Simulation summary

Co-Pt compound Co5Pt2 in C2/m, (001) surface, 11.4 Å thick layer by PBEsol+DMFT -> maximum dynamically screened moment of a d shell in the paramagnetic state 1.510 Bohr magnetons, largest unscreened (instantaneous) d-shell local moment 1.880 Bohr magnetons, QP mass enhancement 2.894
L12 TiCo3 in Pm-3m, Zr substituting for Ti, 1 in 8 by PBEsol+DMFT -> maximum dynamically screened moment of a d shell in the paramagnetic state 0.407 Bohr magnetons, largest unscreened (instantaneous) d-shell local moment 1.617 Bohr magnetons
Mn13Si3 (manganese silicide) in Pm-3m by PBEsol+DMFT -> maximum dynamically screened moment of a d shell in the paramagnetic state 2.494 Bohr magnetons, largest unscreened (instantaneous) d-shell local moment 2.899 Bohr magnetons
ScMnCo2C (scandium manganese cobalt carbide) in P2/m, neutral Va(C), supercell of 30 atoms by PBEsol+DMFT -> maximum dynamically screened moment of a d shell in the paramagnetic state 2.392 Bohr magnetons, largest unscreened (instantaneous) d-shell local moment 2.860 Bohr magnetons
2H-MoSe2 by PBEsol+DMFT -> maximum dynamically screened moment of a d shell in the paramagnetic state 0.000 Bohr magnetons, largest unscreened (instantaneous) d-shell local moment 1.755 Bohr magnetons
Nb5V3C3N5 in P3m1, O(C) (next to 6 V), with 11.1% oxygen by PBEsol+DMFT -> maximum dynamically screened moment of a d shell in the paramagnetic state 0.203 Bohr magnetons, largest unscreened (instantaneous) d-shell local moment 1.733 Bohr magnetons
Nb5SnGe2 (niobium tin germanide) in Fmmm by PBEsol+DMFT -> maximum dynamically screened moment of a d shell in the paramagnetic state 0.091 Bohr magnetons, largest unscreened (instantaneous) d-shell local moment 1.739 Bohr magnetons
Heusler FeCo2Ge, Cd(Co), 1/16 substitution by PBEsol+DMFT -> maximum dynamically screened moment of a d shell in the paramagnetic state 2.560 Bohr magnetons, largest unscreened (instantaneous) d-shell local moment 2.749 Bohr magnetons